Calculations on a GeI2 bilayer with antiparallel layers shifting laterally from AbC AcB to AbC BaC stacking order (site order: bottom to top, uppercase = anion) with DFT (LDA) (remark: not checked against measurements) yield a 2D elastic tensor component C11 of one layer of 28.2 N/m and a 2D elastic tensor component C12 of one layer of 7.1 N/m.